Computed values

With DFT (PBEsol), we obtain for ordered ZnS0.75Se0.125Te0.125 in No. 8 a unit-cell edge length a of 26.25 angstrom, a b lattice parameter of 3.876 angstrom, a unit-cell parameter c of 6.703 angstrom, a crystal density of 4.644 g/cm^3, a mean nearest-neighbour distance of 2.343 angstrom and a lattice angle β of the conventional cell of 104.8 degrees.

With DFT (r2SCAN), we obtain for a neutral V vacancy in Ta2VB6 in R-3m (36-atom cell) an average outward relaxation of the first-neighbor shell around the defect of -0.030 angstrom and a maximum displacement of a host atom from its unrelaxed position of 0.032 angstrom.

Calculations on the MnVO4(001) surface in No. 14 (7.3 Å thick film) with DFT (PBE) yield an ionization potential of 6.09 eV.

Calculations on neutral interstitial Li in α-Li3N (32-atom supercell) with DFT (PBEsol) (remark: doubtful) yield a calculated largest eigenvalue gap in the neighborhood of the Fermi level of 0.777 eV. When undoped Li3N (P6/mmm) is measured, the band gap is 2.2 eV (300 K).